HSE06+D3(BJ) gives trigonal Nb3PtS8 (#164) (remark: doubtful: the cell and its end members may not have kept one structure) an energy of mixing from PtS2 and NbS2 in the P-3m1 structure of 122.2 meV/atom.